Formula; Symmetry; Case; Functional; Remark; Result
trigonal S₅SeZn₆; P3m1, trigonal; -; PBE+D3(BJ); doubtful: it includes the strain energy of another functional's geometry; heat of formation -0.8 eV/atom
monoclinic GeRu₂Si; P2₁, monoclinic; -; DFT-PBE; -; heat of formation -0.4 eV/atom
monoclinic titanium ruthenium iridium oxide TiRu₂IrO₈; P2/m, monoclinic; uniaxial [100] strain of +0.8%; DFT-PBE; -; "electronic density of states near the Fermi level (within about 0.4 eV) 0.599 states/eV per atom; elastic strain energy 0.241 meV atom⁻¹; σ (uniaxial, tension positive) 0.957 GPa"
tetragonal intermetallic AgCo₂Ni; P4mm, tetragonal; keeping the FeCo₂Ni lattice; DFT (LDA); -; magnetic moment per atom 0.9 μB per atom
CuAu-ordered AlAs₂Ga; -; (110) in-plane biaxial strain of -3%; DFT-r2SCAN; -; "elastic strain energy 16.64 meV atom⁻¹; avg. in-plane stress (+ = tension) -4.042 GPa"
orthorhombic magnesium cadmium sulfide MgCd₂S₃; Immm, orthorhombic; -; PBE+D3; -; calculated Eg^dir 0.752 eV
Sn3Ge5; P3m1; at 0.5 GPa; DFT-r2SCAN; -; cell volume per atom 27 Å3/atom
titanium nitride; -; uniaxial [110] strain of +0.75%; DFT-PBEsol; without LO-TO splitting; top zone-centre optical mode 536 1/cm
trigonal C₃MoN₃Nb₅; P3m1, trigonal; (0001) in-plane biaxial strain of +0.75%; DFT-r2SCAN; -; "electronic density of states near the Fermi level (within about 0.4 eV) 0.428 states/eV per atom; elastic strain energy 2.434 meV atom⁻¹; avg. in-plane stress (+ = tension) 4.914 GPa"
LiInO2; R-3m; -; DFT-r2SCAN; -; "density 4.721 g cm⁻³; average nearest-neighbor distance 1.880 Å; unit-cell parameter a 3.292 Å; cell length c 17.29 Å; shortest interatomic distance involving In 2.200 Å"
InAlO3; R3c; on the lattice of BiAlO3; AM05; -; reciprocal of the direction-averaged inverse hole effective mass 2.773 mₑ
HfSSe; P21/m; -; r2SCAN+D3(BJ); -; "density 6.728 g cm⁻³; average nearest-neighbor distance 2.572 Å; unit-cell parameter a 6.091 Å; length of lattice vector b 3.682 Å; cell length c 6.372 Å; ∠(a, c) of the conventional cell 90.76 deg"